Computed values

compound; symmetry; system; theory; remark; result
4H-silicon carbide; -; v_{C}-v_{C} associate, C(k) and C(k) sites, total magnetization 1 μ_B (q = +1) and 0 μ_B (q = 0); HSE06 + one-dimensional multiphonon theory; "other routes probably dominate; such values missed their lab check badly, and real capture can be far faster"; "direct multiphonon capture cross-section at 300 K (hole capture at charge 0) 4.8e-21 cm²; direct multiphonon capture cross-section at 150 K (hole capture at charge 0) 3.5e-21 cm²; direct multiphonon capture cross-section at 450 K (hole capture at charge 0) 1e-20 cm²; direct multiphonon capture coefficient at 300 K (hole capture at charge 0) 4.4e-14 cm³/s; activation energy of the capture cross-section near 300 K (hole capture at charge 0) 0.03 eV"
bixbyite In2O3; Ia-3; Cr on In's site, on the In site with 6 O neighbours at a mean 2.19 Å, net spin 1 μB at charge +2 and 2 μB at charge +1; DD-r²SCAN + one-dimensional multiphonon theory with HSE06 coupling; "other routes probably dominate; depends on where the coupling is taken; such values missed their lab check badly, and real capture can be far faster"; direct multiphonon capture cross-section at 300 K (electron capture at charge +2) 1.2e-20 cm²